Calculated properties

1. monoclinic SnPtS4 (P2/m): PET-OMat-S+D3(BJ) (machine-learned potential) lowest optical phonon at the zone centre (negative if imaginary) 101.6 cm⁻¹
2. monoclinic Fe3CoNi2 (C2/m): MEAM (force field) (remark: doubtful: it relaxed to a cell whose proportions differ from the given one's by over 8%) lowest optical phonon at the zone centre (negative if imaginary) 139.3 cm⁻¹
3. orthorhombic TiIrO4 (Cmmm): PBE lowest optical phonon at the zone centre (negative if imaginary) -122.7 cm⁻¹
4. monoclinic CoAl5 (P2/m): PET-OMat-S (machine-learned potential) lowest optical phonon at the zone centre (negative if imaginary) 99.71 cm⁻¹
5. monoclinic ZrSn3S8 (P2/m): PET-OMat-S+D3(BJ) (machine-learned potential) lowest optical phonon at the zone centre (negative if imaginary) 47.84 cm⁻¹
6. In4AlP3Sb2 (R3m): PBEsol lowest optical phonon at the zone centre (negative if imaginary) 28.33 cm⁻¹
7. tetragonal Fe2CoNi (P4/mmm): PBEsol lowest optical phonon at the zone centre (negative if imaginary) 185.7 cm⁻¹
8. CoNiCu (P3m1): PET-OMat-S (machine-learned potential) lowest optical phonon at the zone centre (negative if imaginary) 108.3 cm⁻¹
9. monoclinic InGaAl2Sb4 (Cm): MACE-MPA-0 (machine-learned potential) lowest optical phonon at the zone centre (negative if imaginary) 43.28 cm⁻¹
10. orthorhombic FePt2Ni (Pmmm): EAM (force field) lowest optical phonon at the zone centre (negative if imaginary) 68.46 cm⁻¹
11. FeW3 (Fm-3m): PBEsol lowest optical phonon at the zone centre (negative if imaginary) 155.0 cm⁻¹
12. tetragonal Au3CuIn2 (P4mm): PBEsol lowest optical phonon at the zone centre (negative if imaginary) 41.70 cm⁻¹